Within CCSD(T)//ωB97X-D3(BJ), the gas-phase ion-pair formation e⁻ + IrI(CO)3 → Ir(CO)3⁺ + I⁻ + e⁻ (remark: not checked against measurements) is found to have a thermochemical threshold energy at 0 K of 7.67 eV. m-HfO2(-111) with 2.3 terminal and 2.3 bridging OH nm⁻², after F substitution of 3.1 OH nm⁻² (surface unit cell of 1.31 nm²) was studied in r²SCAN+rVV10, where its highest occupied level of the slab's upper half (relative to vacuum) equals -7.55 eV and its lowest unoccupied level of the slab's upper half (relative to vacuum) equals -2.67 eV. HfO2 with the monoclinic P21/c structure, Al acceptors on 12.5% of the cation sublattice, O-site vacancies (3.12%) providing charge compensation (+2% biaxial strain relative to the polar phase's (001) plane, lowest-energy orientation for this phase, one Hf28Al4O62 SQS cell) was studied in PBEsol (remark: not checked against measurements), where its mean static permittivity (at fixed strain) equals 18.7, its static permittivity normal to the film (at fixed strain, with its long axis in the film's plane and its twofold axis in the film's plane) equals 21.4, its mean optical permittivity equals 4.75, its lowest principal static permittivity (at fixed strain) equals 15.4, its middle principal static permittivity (at fixed strain) equals 19.1 and its highest principal static permittivity (at fixed strain) equals 21.7. Within ωB97M-V//PBE0-D3(BJ), the gas-phase reaction WOCl4 + H2 → W(O)HCl3 + HCl (remark: not checked against measurements) is found to have a reaction enthalpy at 298 K of 58.0 kJ/mol, a Gibbs energy of reaction at 298 K and 1 bar of 45 kJ/mol, a Gibbs energy of reaction at 500 K and 1 bar of 37 kJ/mol and a Gibbs energy of reaction at 700 K and 1 bar of 30 kJ/mol. The reaction [C2F3O2]* + Ru(EtCp)2 → EtCp* + [C2F3O2]Ru(EtCp) (Ru(EtCp)2 = bis(ethylcyclopentadienyl)ruthenium) at a full inhibitor layer of CF3COOH (bound by CF3COOH + OH* → C2O2F3* + H2O; 3.4 per nm²), less one molecule per cell, on amorphous SiO2 with 4.1 OH per nm² (1.45 nm² cell, gas at 10 Pa) was studied in transition-state theory on rev-vdW-DF2//r²SCAN+rVV10 (remark: not checked against measurements; a higher saddle may lie on the way; from a constrained structure, not a true saddle; one patch of a glass that a learned potential made; the slab has a lower form; with estimated vibrations), where its log10 of the rate constant of the reaction from the adsorbed state in s⁻¹ (250 °C) equals -13.6. Within r²SCAN+rVV10, one HCl molecule in fluorosilicate glass (SiOF) with 7 atomic percent fluorine (model composition Si36F8O68) (guest stationary in the most stable position of one cell, its centre 3.09 Å from the nearest atom of the empty glass, nearest guest–host pair H–O at 2.14 Å) (remark: the glass is a bond-switching model) is found to have a harmonic wavenumber of the guest with the glass held still (highest mode) of 2820 cm-1, a harmonic wavenumber of the guest with the glass held still (2nd highest mode) of 360 cm-1, a harmonic wavenumber of the guest with the glass held still (3rd highest mode) of 290 cm-1, a harmonic wavenumber of the guest with the glass held still (4th highest mode) of 110 cm-1, a harmonic wavenumber of the guest with the glass held still (5th highest mode) of 90 cm-1 and a harmonic wavenumber of the guest with the glass held still (6th highest mode) of 50 cm-1. Within r²SCAN+rVV10//rev-vdW-DF2, SiCl2F(ads) → SiCl2(ads) + F(ads) on Si-terminated NiSi2(111) (remark: not checked against measurements) is found to have a reaction energy (each species adsorbed separately) of 0.28 eV. HfO2 with the monoclinic P21/c structure and 6.25% cationic substitution by Ti (+1% biaxial strain relative to the polar phase's (111) plane, lowest-energy orientation for this phase, one Hf30Ti2O64 SQS cell) was studied in r²SCAN+rVV10 (remark: the monoclinic phase is strongly distorted), where its mean Bader charge of Ti equals 2.36 e, its mean Bader charge of Hf equals 2.73 e and its mean Bader charge of O equals -1.36 e. the reaction Ta((CH3)3CN)(N(CH3)2)(NH)* → Ta((CH3)3CN)(N(CH3)2)* + NH* on N-terminated ε-TaN(10-11) was studied in rev-vdW-DF2 (remark: this method puts whole depositions too far uphill), where its reaction energy (each species adsorbed separately) equals 0.12 eV. A C atom (bonded to H and 2 C, and to Si of the surface) of intact adsorbed MgCp2 on NiSi(010) (clean surface, Pnma indexing, b = shortest axis) (coverage = 0.89/nm2) was studied in PBEsol ΔSCF on r²SCAN+rVV10 geometries (remark: not checked against measurements; the thin slab distorts; the surface is metastable, as it has a lower form; partly dissociated, with a bond stretched by over 18%; at best metastable, as a reacted form is lower), where its core-level C 1s binding-energy shift (relative to C bonded to H, 2 C and Mg in gaseous MgCp2, after adding the adsorbate-free surface's work function) equals -0.90 eV. Within r²SCAN+rVV10, the etch reaction InF3(s) + pyridine(g) → InF3(py)(g) (py = pyridine) of InF3 bulk [R-3c] is found to have an overall reaction energy per atom removed of 1.98 eV. Si in place of one Al atom 4.0 Å below the Al-terminated Al3Ta(110) surface was studied in RPBE on rescaled rev-vdW-DF2 geometries (remark: the same calculation in rev-vdW-DF2 missed its lab check on pure metals), where its substitution energy (Si taken from solid Si, Al returned to solid Al) equals 0.14 eV. N_i in baddeleyite (ZrO2) (defect charge -1, O site with CN = 3, host d(O–Zr) = 2.05–2.16 Å) was studied in r²SCAN (remark: such values missed their lab check), where its initial-state O 1s binding-energy shift from the perfect crystal (one atom 4.4 Å from the defect's centre) equals -0.30 eV. Within harmonic transition-state theory on optB88-vdW//rev-vdW-DF2, the reaction CH2CCHCC* → CHCCHCC* + H* on Sc/Si-terminated ScSi(010) (axes c < a < b) (remark: the same calculation in rev-vdW-DF2 missed its lab check on barriers) is found to have a log10 of the forward rate constant in s⁻¹ (200 °C) of 4.1, a log10 of the forward rate constant in s⁻¹ (300 °C) of 5.7, a log10 of the forward rate constant in s⁻¹ (400 °C) of 6.9 and a log10 of the backward rate constant in s⁻¹ (300 °C, per site at unit coverages) of 5.2. gaseous RhCl2⁺ (quintet, cation of: rhodium dichloride) was studied in PBE0-D3(BJ)//ωB97X-D3(BJ) (remark: a ground state's spin is unsure), where its electronic energy of the triplet relative to the quintet equals 0.15 eV. the gas-phase reaction Si3H8 → SiH3SiH + SiH4 was studied in a collision-limit estimate on PBE0-D3(BJ) with Lindemann falloff (remark: not checked against measurements), where its log10 of an upper bound on the rate constant in s⁻¹ (300 °C, in 100 Pa of N2) equals -4.9. A H_i-H_i pair in monoclinic Ga2O3 (lowest-energy structure taken separately for each charge) was studied in HSE06 (remark: not checked against measurements), where its change in formation energy at a hydrostatic volume change of -1.5% (charge 0) equals 118 meV, its change in formation energy at a hydrostatic volume change of +1.5% (charge 0) equals -112 meV, its change in formation energy at -2% biaxial strain in the (001) plane (charge 0) equals 280 meV, its change in formation energy at +2% biaxial strain in the (001) plane (charge 0) equals -235 meV, its change in formation energy at -1% strain under uniaxial stress along [100] (charge 0) equals 58 meV and its change in formation energy at +1% strain under uniaxial stress along [100] (charge 0) equals -54 meV. Within PBE0-D3(BJ)//ωB97X-D3(BJ), the electron-attachment-induced cleavage of vapor-phase SiF2ClBr into neutral SiF2Cl and the atomic bromine anion (remark: not checked against measurements) is found to have a thermochemical threshold energy at 0 K of 0.80 eV. A Ga atom (bonded to 4 O; 3.14 Å from the defect) at interstitial H (charge -1; as a hydroxyl; nearest metals Zn at 2.6 Å, Zn at 2.6 Å, In at 2.7 Å, Ga at 2.8 Å and Ga at 3.1 Å) in amorphous InGaZnO4 of low density (4.75 g/cm³) was studied in r²SCAN (remark: such values missed their lab check; a learned potential made the glass; metals trap two of the electrons, and in HSE06 such forms are almost never as stable as charge +1), where its quadrupole coupling C_Q of ⁷¹Ga equals -15.4 MHz and its field-gradient asymmetry η equals 0.78. Within LAK on r²SCAN geometries, an O atom (bonded to 3 In and 1 Zn; 2.79 Å from the defect) at an O vacancy holding one H (charge -1; as H on metal; the missing O was bonded to 1 In, 1 Ga and 2 Zn; nearest metals In at 1.4 Å, In at 2.1 Å, In at 2.1 Å, Zn at 3.0 Å and Ga at 3.4 Å) in amorphous In-Ga-Zn oxide (In:Ga:Zn = 4:2:3) (remark: such values missed their lab check; a learned potential made the glass; metals trap two of the electrons, and in HSE06 such forms are almost never as stable as charge +1) is found to have a quadrupole coupling C_Q of ¹⁷O of 3.55 MHz. Within HISS, N on O's site in amorphous In-Ga oxide (In:Ga = 1:5) (at an O site originally bonded to Ga at 1.87 Å, Ga at 1.91 Å, Ga at 1.92 Å) (remark: a learned potential made the glass; not checked against measurements, and a related check on crystals missed; one site in one model) is found to have a reaction energy of filling the O vacancy (negative if favourable) (from ½N2, charge 0 when empty and -1 when filled, Fermi level at the conduction band minimum) of -0.89 eV and a reaction energy of filling the O vacancy (negative if favourable) (from ½N2, charge +2 when empty and -1 when filled, Fermi level at the conduction band minimum) of -1.23 eV. Within LAK ΔSCF on r²SCAN geometries, an O atom (neighbours Zn at 2.05 Å (which has 4 O), Zn at 2.05 Å (4 O), Zn at 2.13 Å (3 O), In at 2.16 Å (5 O); 1.91 Å from the defect) at an O vacancy (charge 0; the missing O was bonded to 1 In and 3 Zn; nearest metals Zn at 1.4 Å, Zn at 1.8 Å, In at 2.0 Å, Zn at 2.5 Å and Zn at 3.1 Å) in amorphous In-Zn oxide (In:Zn = 1:3) (remark: not checked against measurements; a learned potential made the glass; the structure isn't a minimum in HSE06) is found to have a core-level O 1s binding-energy shift (relative to its element's mean in the defect-free film) of -0.18 eV. Within transition-state theory on r²SCAN+rVV10, HfCl4 adsorbed on a full inhibitor layer of acetic acid (bound by AcOH → C2H3O2* + ½ H2; 7.4 per nm²) on clean (110) surface of tungsten (1.48 nm² surface unit cell, gas-phase pressure of 10 Pa) (remark: not checked against measurements; with estimated vibrations) is found to have a log10 of the equilibrium fractional coverage by the intact molecule, ignoring reactions (250 °C) of -4.9. Within ωB97M-V//ωB97X-D3(BJ), gaseous TiF4(NHMe2) (name: (dimethylamine)tetrafluorotitanium) is found to have a change in the cation's energy on relaxing from the neutral's geometry (the cation is in loosely held pieces) of -2.18 eV and a change in the anion's energy on relaxing from the neutral's geometry of -0.86 eV.